Simulation summary

According to HSE06 hybrid DFT, model 2 of the a-SiO2/a-InGaZnO4 interface with a nearby O vacancy and added H (a-InGaZnO4 side of interface 1, d = 0.5 Å) (remark: one site in one model; includes a wider rearrangement of the stack; a lower structure may be missing; the passivant doesn't stay bonded at the defect; not checked against measurements) has a binding energy (positive if bound) relative to interstitial H 5.0 Å into the amorphous SiO2, Fermi level at the VBM of amorphous InGaZnO4 of 0.69 eV.